{"formula": "Mg3S2Se", "sg": "Cc", "case": "neutral Mg vacancy (site 3 of 3), 48-atom cell, from the pure elements", "xc": "DFT (PBEsol)", "remark": "doubtful: the cell isn't fully relaxed", "formation energy [eV]": 5.7}
{"formula": "Sc4RhPd2Ga", "sg": "R-3m", "case": "(10-10) surface, 4.0 Å film", "xc": "r²SCAN+SOC", "work function [eV]": 3.3}
{"formula": "FeNiTi₂O₆", "sg": "R3, No. 146", "xc": "DFT (r2SCAN)", "onset of strong absorption (10 per μm) [eV]": 2.696, "reflectance at 589 nm [%]": 18.28, "refractive index at 589 nm": 2.491, "extinction coefficient at 589 nm": 0.080, "refractive index at 193 nm": 2.102}
{"formula": "(001)-oriented Sc₃Cu surface", "sg": "Pnma, No. 62", "case": "thickness t = 9.0 Å", "xc": "r²SCAN+D3(BJ)-ATM", "surface energy [J/m²]": 1.8}
{"formula": "AgNiO₂ (silver nickel oxide)", "sg": "C2/c, No. 15", "case": "(001) facet, thickness t = 5.0 Å", "xc": "HSE12", "remark": "doubtful: this k-mesh is coarse for a metal", "electron affinity [eV]": 4.9}
{"formula": "Zr₃InC", "sg": "C2/m, No. 12", "xc": "sX-LDA", "calculated band gap [eV]": 0.0}
{"formula": "(001)-oriented clinopyroxene CaZnGe₂O₆ surface", "case": "thickness t = 10.5 Å", "xc": "DFT (LDA)", "electron affinity [eV]": 4.1}
{"formula": "Ga₃Al₂P₄Sb", "sg": "R3m, No. 160", "xc": "DFT (r2SCAN)", "formation energy [eV per atom]": -0.5}
{"formula": "(0001)-oriented AcAt₃ surface", "sg": "P6₃/m, No. 176", "case": "thickness t = 7.4 Å", "xc": "DFT (PBEsol)", "surface energy [J/m²]": 0.3}
{"formula": "Cs2UO2Cl4", "sg": "C2/m", "case": "neutral U vacancy, 36-atom cell, from the pure elements", "xc": "hybrid DFT (HSE06)", "remark": "doubtful: it includes the strain energy of another functional's geometry", "formation energy [eV]": 17.4}
{"formula": "Mg2SeTe", "sg": "R3m", "xc": "DFT (LDA)", "calculated band gap [eV]": 1.6}
{"formula": "NbWIrO9", "sg": "P3", "case": "Cl substituting for O (next to 1 Ir and 1 W), 1 in 27", "xc": "SCAN+rVV10", "density of states within about 0.4 eV of the Fermi level [states/eV per atom]": 0.319}